DFT results

According to the study of a defect (r2SCAN, along one configuration coordinate), P at the S position in Ba<sub>6</sub>CdCu<sub>5</sub>Ge<sub>4</sub>Li<sub>5</sub>S<sub>24</sub>Si<sub>2</sub> (P1) has a Huang-Rhys factor of the defect of 6.5. At the r2SCAN meta-GGA level, Ni<sub>3</sub>Sc<sub>6</sub>Zn<sub>2</sub> (I4/mmm) shows an E<sub>f</sub> of -0.39 eV/atom. At the r2SCAN meta-GGA level, ZrRhSi (Pnma) shows an E<sub>f</sub> of -1.16 eV/atom. According to r2SCAN meta-GGA, Mn5B2As (I4/mcm) has a ΔE vs. competing phases of 79 meV per atom and a N(E<sub>F</sub>) of 0.60 per eV per atom.